According to DFT (PBEsol), BaSrTiSnO$_{6}$ (space group I$\bar{4}$) (remark: doubtful) has an average electron effective mass of 0.58 m_0. According to MS2, an isolated sheet of Cr$_{2}$ICl$_{2}$Br$_{3}$ (remark: doubtful) has an average electron effective mass of 4.76 m_0. At the DFT (PBEsol) level, MgZnCl$_{4}$ (space group Pc) shows an average electron effective mass of 0.46 m_0. At the r2SCAN meta-GGA level, a sheet of MoO3-II (space group P21/m) (3 layers) shows an average electron effective mass of 0.68 m_0. According to r2SCAN meta-GGA, Zr$_{2}$GeSi$_{3}$O$_{12}$ (space group P2) has an average electron effective mass of 1.05 m_0. According to PBEsol+D3, In$_{2}$PBr (space group Pmn2$_{1}$) (remark: doubtful: the gap is so narrow that the bands may be inverted) has an average electron effective mass of 0.29 m_0. At the DFT (PBE) level, B2NP (space group P3m1) shows an average electron effective mass of 0.42 m_0. At the DFT (PBE) level, Ga$_{4}$Al$_{2}$SbPAs$_{4}$ (space group C2) shows an average electron effective mass of 0.07 m_0. At the rev-vdW-DF2 level, an isolated sheet of WSeTe (space group P6$_{3}$mc) (1 layer) (remark: doubtful) shows an average electron effective mass of 0.38 m_0. According to vdW-DF-cx, Li$_{4}$BaP$_{2}$ (space group I4$_{1}$/amd) has an average electron effective mass of 0.62 m_0. At the LAK level, GeSnSi2O8 (space group P3) shows an average electron effective mass of 0.56 m_0. At the revPBE level, SnSiS2Se2 (space group P1) (remark: doubtful) shows an average electron effective mass of 0.40 m_0. According to r2SCAN+D3(BJ), Zr$_{2}$GeSiO$_{8}$ (space group I$\bar{4}$) has an average electron effective mass of 2.38 m_0. At the PBEsol+D3 level, BiSbSe$_{2}$Te (space group R$\bar{3}$m) shows an average electron effective mass of 0.11 m_0. At the optB88-vdW level, a sheet of Hf3SSe5 (space group R3) (1 layer) shows an average electron effective mass of 0.36 m_0. According to DFT (PBE), NaLiH4N2 (space group Fdd2) has an average electron effective mass of 0.45 m_0. According to r2SCAN+rVV10, ScInO3 (space group R-3) has an average electron effective mass of 0.45 m_0. According to SCAN, Mg4AsBr5 (space group P-62m) has an average electron effective mass of 0.27 m_0. According to GLLB-SC, Zn3CdHg2S6 (space group P1) has an average electron effective mass of 0.15 m_0. At the r2SCAN meta-GGA level, Cd6SeSTe4 (space group Cm) shows an average electron effective mass of 0.10 m_0. According to DFT-LDA, MgTiSnO$_{5}$ (space group Cmc2$_{1}$) has an average electron effective mass of 1.32 m_0. According to PBE+D3(BJ), an isolated sheet of MgZnBr$_{4}$ (space group P2/m) (1 layer) (remark: doubtful) has an average electron effective mass of 0.51 m_0. According to DFT-LDA, an isolated sheet of PbSnS$_{2}$ (space group P2$_{1}$/m) (1 layer) (remark: doubtful) has an average electron effective mass of 0.21 m_0. According to revPBE+D3(BJ), AgBiTeCl$_{2}$ (space group Cmcm) has an average electron effective mass of 0.29 m_0. At the DFT-LDA level, Sn2SiGeO8 (space group Immm) shows an average electron effective mass of 0.25 m_0. According to PBE+D3(BJ), Ge3Si3P4As2 (space group Cm) has an average electron effective mass of 0.30 m_0. According to DFT (PBEsol), Zn$_{4}$Sn$_{4}$SbP$_{7}$ (space group P1) has an average electron effective mass of 0.05 m_0. At the r2SCAN meta-GGA level, BaSr$_{2}$Ti$_{2}$SnO$_{9}$ (space group P3m1) shows an average electron effective mass of 1.31 m_0. According to DFT (PBEsol), SrCaHfGeO$_{6}$ (space group F$\bar{4}$3m) has an average electron effective mass of 0.37 m_0. At the DFT (PBE) level, a sheet of Sn4SeS3 (space group Pm) (2 layers) shows an average electron effective mass of 0.18 m_0. At the mBJ level, Cd3Mg5S5Se3 (space group Cm) shows an average electron effective mass of 0.30 m_0. According to DFT (PBEsol), Li9Sb2As (space group Cmcm) has an average electron effective mass of 0.27 m_0.